Formula, System, Method, Remark, Result
"SiO2 (amorphous, 4.1 surface F per nm²)", "reaction F* + HfCp(NMe2)3 → NMe2* + Hf(C5H5)F(NMe2)2 (HfCp(NMe2)3 = (cyclopentadienyl)tris(dimethylamido)hafnium), 1.45 nm² cell, gas at 10 Pa", transition-state theory on ωB97M-V//r2SCAN+rVV10, r2SCAN+rVV10 missed its lab check on sticking probabilities; a higher saddle may lie on the way; a lower path may exist; one patch of a glass that a learned potential made; the slab has a lower form, log10 of the reverse rate constant in s⁻¹ (250 °C) 7.1; log10 of the reaction probability per collision (250 °C) -0.2
"Mo(110)-(2×1)-O (0.5 ML, threefold hollow sites)", "reaction Ru(dmbd)(CO)3 → Ru(dmbd)(CO)2* + CO* (Ru(dmbd)(CO)3 = tricarbonyl(2,3-dimethylbutadiene)ruthenium), 1.12 nm² cell, gas at 10 Pa", transition-state theory on optB88-vdW//r2SCAN+rVV10, r2SCAN+rVV10 missed its lab check on sticking probabilities; the product is barely a minimum, log10 of the reverse rate constant in s⁻¹ (250 °C) 12.5
pristine W(110), "reaction C4H9* + NH3 → C4H10 + NH2* at a full inhibitor layer of butanethiol (bound by BuSH → C4H9* + S* + ½ H2; 2.7 per nm²), 1.48 nm² cell, gas at 10 Pa", transition-state theory on r2SCAN+rVV10, this method missed its lab check on layers' densities and losses, log10 of the reverse rate constant in s⁻¹ (250 °C) -4.5; Arrhenius activation energy of desorption of the gaseous product (250 °C) 0.41 eV; log10 of the prefactor of desorption of the gaseous product in s⁻¹ (250 °C) 15.6; log10 of the rate constant of desorption of the gaseous product in s⁻¹ (250 °C) 11.7; log10 of the reaction probability per collision (250 °C) -10.0
bare Ru(0001), "reaction [C2H5O]* + MoO2Cl2 → Cl* + [C2H5O]MoO2Cl at a full inhibitor layer of ethanol (bound by EtOH → C2H5O* + ½ H2; 5.7 per nm²), 1.57 nm² cell, gas at 10 Pa", transition-state theory on r2SCAN+rVV10, "not checked against measurements; a higher saddle may lie on the way; a lower path may exist; from a constrained structure, not a true saddle; the top may be a constrained point on the way into the layer; with estimated vibrations", log10 of the reverse rate constant in s⁻¹ (400 °C) 5.8; log10 of the reaction probability per collision (400 °C) -3.4
clean TiN(100) surface, "reaction [C2H3O2]* + TiCl4 → Cl* + [C2H3O2]TiCl3* at a full inhibitor layer of acetic acid (bound by AcOH → C2H3O2* + ½ H2; 5.6 per nm²), 1.78 nm² cell, gas at 10 Pa", transition-state theory on optB88-vdW//r2SCAN+rVV10, not checked against measurements; an unconfirmed saddle; with estimated vibrations, log10 of the reverse rate constant in s⁻¹ (250 °C) 11.4
bare noncrystalline Al2O3, "reaction Hf(NEtMe)4 → Hf(NEtMe)3* + NEtMe* (Hf(NEtMe)4 = tetrakis(ethylmethylamido)hafnium), 1.11 nm² cell, gas at 10 Pa", transition-state theory on HSE06-D3(BJ)//r2SCAN+rVV10, r2SCAN+rVV10 missed its lab check on sticking probabilities; an unconfirmed saddle; crowded by its periodic images; one patch of a glass that a learned potential made; with estimated vibrations, log10 of the reverse rate constant in s⁻¹ (250 °C) 12.1
a-HfO2 with an OH site density of 6.7 sites/nm², "reaction [C6H6N]* + Hf(MeCp)2Me2 → Me* + [C6H6N]Hf(MeCp)2Me (Hf(MeCp)2Me2 = dimethylbis(methylcyclopentadienyl)hafnium) at a full inhibitor layer of aniline (bound by aniline + OH* → C6H6N* + H2O; 4.2 per nm²), 1.19 nm² cell, gas at 10 Pa", transition-state theory on ωB97M-V//r2SCAN+rVV10, "not checked against measurements; a higher saddle may lie on the way; from a constrained structure, not a true saddle; one patch of a glass that a learned potential made; with estimated vibrations", log10 of the reverse rate constant in s⁻¹ (250 °C) -7.5; log10 of the reaction probability per collision (250 °C) -19.9
bare Cu(111), "reaction C6H4N3* + H2 → benzotriazole + H* at a full inhibitor layer of benzotriazole (bound by benzotriazole → C6H4N3* + ½ H2; 4.7 per nm²), 1.48 nm² cell, gas at 10 Pa", transition-state theory on rev-vdW-DF2//r2SCAN+rVV10, r2SCAN+rVV10 missed its lab check on layers' densities and losses, log10 of the reverse rate constant in s⁻¹ (250 °C) 5.3; log10 of the reaction probability per collision (250 °C) -8.2